* (11-20) ordered ZnS0.5Se0.5 surface (space group P3m1), 5.8 Å slab: PBEsol mean nearest-neighbour distance 2.301 Å, film thickness measured between the outermost atomic centers 4.304 Å, shortest interatomic distance 2.241 Å
* (100) Cs3BrI2 surface (space group Cmmm), 15.7 Å slab: PBE0@PBE E_vac − E_CBM 0.82 eV
* PbSnI4 (space group P2/m): GLLB-SC electron effective mass 0.35 m0
* VC (space group Immm): r2SCAN average DOS within approximately ±0.4 eV of the Fermi level 0.523 states/eV per atom